Task: estimate the r²SCAN result for aluminum incorporated on the cadmium sublattice (next to 4 Te) in Cd4STe3 (Pmm2, no. 25) (1 in 16).
Answer: a 4.529 Å, unit cell dimension b 9.025 Å, unit-cell parameter c 6.349 Å, average bond length at the dopant site (4 nearest neighbors) 2.651 Å and relative variation of the volume per atom -0.172 %

Task: estimate the r²SCAN result for WReSn (I4/mmm).
Answer: a 3.155 Å, unit-cell parameter c 21.95 Å, calculated density 14.86 g/cm^3, mean nearest-neighbor separation 2.736 Å and mean bond length at the Re site for 13-fold coordination 2.909 Å

Q: What does r²SCAN give for RuIr2Cu2Al4 (I-4m2, no. 119)?
A: The a is 4.049 Å, the unit-cell parameter c is 17.30 Å, the calculated density is 8.439 g/cm^3, the mean nearest-neighbor separation is 2.473 Å and the shortest interatomic distance is 2.454 Å.

Task: estimate the r²SCAN result for copper incorporated on the cadmium sublattice in CdHg3S4 (I-42m, no. 121) (1 in 4).
Answer: a 5.846 Å, unit-cell parameter c 11.85 Å, average bond length at the dopant site (4 nearest neighbors) 2.297 Å and relative variation of the volume per atom -2.611 %

Q: What does r²SCAN give for Ag substituting for Hf in cotunnite HfO2 (Pnma) (1 in 8)?
A: The a is 5.611 Å, the unit cell dimension b is 3.328 Å, the unit-cell parameter c is 6.461 Å, the average bond length at the dopant site (9 nearest neighbors) is 2.395 Å and the relative variation of the volume per atom is 1.495 %.

Task: estimate the r²SCAN result for platinum incorporated on the copper sublattice in La2Ni3CuAs4 (P-4m2, no. 115) (1 in 4).
Answer: a 4.280 Å, unit-cell parameter c 9.496 Å, average bond length at the dopant site (4 nearest neighbors) 2.550 Å and relative variation of the volume per atom 0.560 %

Task: estimate the GGA-PBEsol result for Ge substituting for Mg in Mg2Si (Fm-3m) (1 in 16).
Answer: a 6.311 Å, average bond length at the dopant site (4 nearest neighbors) 2.690 Å and relative variation of the volume per atom -0.519 %

Q: What does r²SCAN give for NiAs-type AlP (P63/mmc)?
A: The a is 3.594 Å and the unit-cell parameter c is 5.698 Å.

Q: What does r²SCAN give for SnBr2 (P63/m)?
A: The a is 12.77 Å, the unit-cell parameter c is 4.339 Å, the calculated density is 4.526 g/cm^3, the mean nearest-neighbor separation is 2.796 Å and the shortest interatomic distance is 2.772 Å.
When SnBr2 (P63/m) is measured, a = 12.282, c = 4.357 Å (hexagonal, single crystal, X-ray diffraction). When SnBr2 (Pnma) is measured, the density is 4.923 g/cm³.

Q: What does GGA-PBEsol give for nitrogen incorporated on the oxygen sublattice (site 2 of 9) in US2O9 (P-1, no. 2) (5.56% N)?
A: The a is 6.598 Å, the unit cell dimension b is 6.871 Å, the unit-cell parameter c is 8.102 Å, the average distance from the dopant site to its nearest neighbor is 1.786 Å and the relative variation of the volume per atom is -0.234 %.

Q: What does HSE give for iodine incorporated on the chlorine sublattice in CaYO2Cl (C2/m, no. 12) (1 in 6)?
A: The a is 12.14 Å, the unit cell dimension b is 3.995 Å, the unit-cell parameter c is 8.090 Å, the average distance from the dopant site to its nearest neighbor is 2.975 Å and the relative variation of the volume per atom is 2.445 %.

Task: estimate the r²SCAN result for germanium incorporated on the gallium sublattice in MgPd2Ga (P63/mmc, no. 194) (1 in 8).
Answer: a 4.265 Å, unit-cell parameter c 8.399 Å, average bond length at the dopant site (6 nearest neighbors) 2.542 Å and relative variation of the volume per atom -0.047 %

Task: estimate the HSE result for bismuth incorporated on the titanium sublattice (site 3 of 3) in Ti3SiO8 (Pm, no. 6) (1 in 6).
Answer: a 5.708 Å, unit cell dimension b 3.672 Å, unit-cell parameter c 8.923 Å, average bond length at the dopant site (5 nearest neighbors) 2.136 Å and relative variation of the volume per atom 1.721 %

Task: estimate the r²SCAN result for silver incorporated on the niobium sublattice (5-fold site) in BaNb4O6 (P4/mmm, no. 123) (1 in 16).
Answer: a 4.221 Å, unit-cell parameter c 8.213 Å, average bond length at the dopant site (5 nearest neighbors) 2.345 Å and relative variation of the volume per atom 1.376 %

Task: estimate the r²SCAN result for lithium incorporated on the silicon sublattice in zircon (ZrSiO4) (1 in 6).
Answer: a 6.634 Å, unit-cell parameter c 6.078 Å, average bond length at the dopant site (4 nearest neighbors) 1.768 Å and relative variation of the volume per atom 1.718 %

Task: estimate the r²SCAN result for silicon incorporated on the palladium sublattice in CdI2-type palladium ditelluride (1 in 9).
Answer: a 4.048 Å, unit-cell parameter c 5.326 Å, average bond length at the dopant site (6 nearest neighbors) 2.714 Å and relative variation of the volume per atom 0.914 %

Q: What does r²SCAN give for Ni substituting for Pt in L12 CrPt3 (Pm-3m) (1 in 24)?
A: The a is 3.883 Å, the average bond length at the dopant site (12 nearest neighbors) is 2.705 Å and the relative variation of the volume per atom is -0.825 %.

Task: estimate the r²SCAN result for YAl3C3 (P63/mmc, no. 194).
Answer: a 3.419 Å and unit-cell parameter c 17.26 Å

Q: What does r²SCAN give for CdIn2SnO6 (R3, no. 146)?
A: The a is 5.517 Å and the unit-cell parameter c is 14.62 Å.

Q: What does r²SCAN give for titanium incorporated on the hafnium sublattice in MgHfZrPd (P4mm, no. 99) (1 in 8)?
A: The a is 3.257 Å, the unit-cell parameter c is 7.448 Å, the average bond length at the dopant site (13 nearest neighbors) is 3.027 Å and the relative variation of the volume per atom is -0.816 %.

Q: What does r²SCAN give for Ti2FeIr2PdZn2 (P-4m2, no. 115)?
A: The a is 4.233 Å, the unit-cell parameter c is 6.120 Å, the calculated density is 11.71 g/cm^3, the mean nearest-neighbor separation is 2.585 Å and the mean bond length at the Zn site for 14-fold coordination is 2.785 Å.

Task: estimate the r²SCAN result for copper incorporated on the zinc sublattice in MgHgZn2Se4 (I-42m, no. 121) (1 in 8).
Answer: a 5.782 Å, unit-cell parameter c 11.96 Å, average bond length at the dopant site (4 nearest neighbors) 2.419 Å and relative variation of the volume per atom -0.657 %

Task: estimate the r²SCAN result for Sc5GaN6 (C2/m, no. 12).
Answer: a 5.479 Å, unit cell dimension b 9.483 Å, unit-cell parameter c 5.476 Å, calculated density 4.688 g/cm^3, mean nearest-neighbor separation 2.225 Å and lattice angle β of the conventional cell 109.5 °

Q: What does GGA-PBEsol give for Sc6RuCo (I4/mmm, no. 139)?
A: The a is 4.448 Å and the unit-cell parameter c is 16.00 Å.

Task: estimate the r²SCAN result for nickel incorporated on the titanium sublattice in Ruddlesden–Popper Sr3Ti2O7 (I4/mmm, no. 139) (1 in 4).
Answer: a 3.866 Å, unit-cell parameter c 20.30 Å, average bond length at the dopant site (6 nearest neighbors) 1.902 Å and relative variation of the volume per atom -2.553 %

Task: estimate the r²SCAN result for BaSrGa6Al2 (P4mm, no. 99).
Answer: a 4.508 Å, unit-cell parameter c 10.82 Å, calculated density 5.265 g/cm^3, mean nearest-neighbor separation 2.781 Å and mean bond length at the Al site for 5-fold coordination 2.637 Å

Q: What does r²SCAN give for zirconium incorporated on the strontium sublattice in SrZn4Si3 (P4/mmm, no. 123) (1 in 4)?
A: The a is 4.291 Å, the unit-cell parameter c is 7.657 Å, the average bond length at the dopant site (16 nearest neighbors) is 3.210 Å and the relative variation of the volume per atom is -2.502 %.

Q: What does r²SCAN give for lithium incorporated on the copper sublattice in stannite Cu2HgSnTe4 (25% Li)?
A: The a is 6.316 Å, the unit-cell parameter c is 12.38 Å, the average bond length at the dopant site (4 nearest neighbors) is 2.705 Å and the relative variation of the volume per atom is 1.917 %.

Q: What does r²SCAN give for MoNi3 (Pm-3n, no. 223)?
A: The a is 4.547 Å.

Q: What does r²SCAN give for Mn2PdNi3 (P2/m, no. 10)?
A: The a is 3.758 Å, the unit cell dimension b is 3.493 Å, the unit-cell parameter c is 5.977 Å, the calculated density is 8.746 g/cm^3, the mean nearest-neighbor separation is 2.557 Å and the mean bond length at the Pd site for 12-fold coordination is 2.601 Å.

Task: estimate the HSE result for Cs4CrSe4 (I-42m, no. 121).
Answer: a 7.268 Å, unit-cell parameter c 14.20 Å, calculated density 3.983 g/cm^3, mean nearest-neighbor separation 2.906 Å and mean nearest-neighbour distance of Se 2.339 Å

Task: estimate the r²SCAN result for La3Pt2Cu4 (C2/m, no. 12).
Answer: a 10.99 Å, unit cell dimension b 4.283 Å, unit-cell parameter c 8.537 Å, calculated density 9.224 g/cm^3, mean nearest-neighbor separation 2.684 Å and lattice angle β of the conventional cell 108.0 °